DFT results

Within HSE06 hybrid DFT, matlockite-type strontium fluorobromide (#129) is found to have a theoretical Eg of 6.4 eV.

Within VASP (PBEsol with hybrid band edges), MoSe2–MoS2 alloy (30% MoS2) doped with Nb to 10^19.5 cm⁻³, grown at 900 °C, anion share 0.75 and a hydrogen partial pressure of 10^−4 bar, with a post-growth anneal at 550 °C (remark: hydrogen from H2 or its compound with the anion, whichever gives it the lower chemical potential) is found to have a base-10 logarithm of the hole concentration per cm³ of 18.45, an acceptor ionization energy of 0.156 eV and a chemical-potential supersaturation of -0.588 eV.